N vacancy near the interface of Si₃N₄ on polar Al₀.₂₅Ga₀.₇₅N surfaces, a-Si₃N₄/Al₀.₂₅Ga₀.₇₅N(0001̄) N-face, interface 2, 4.0 Å into the a-Si₃N₄, site bonded to 3 Si / HSE (remark: one site in one model; this method missed its lab check) / disproportionation energy U_eff for 2 D^q → D^(q+1) + D^(q−1), q = +1: 2.47 eV
O adatom on β-Si₃N₄(0001) bearing 6.0 NH₂ and 6.0 NH groups per nm², coverage of 0.67 nm⁻² / r2SCAN+rVV10 (remark: at best metastable, as a reacted form is lower in r2SCAN+rVV10) / surface preparation energy (distortion to the adsorption geometry): 0.51 eV / ΔE_int of the deformed adsorbate and slab: -2.86 eV / nonlocal vdW term of the adsorption energy: -0.09 eV / ΔE_ZPE on adsorption: 0.08 eV / maximum adsorbate vibrational wavenumber (harmonic approximation): 1006 cm-1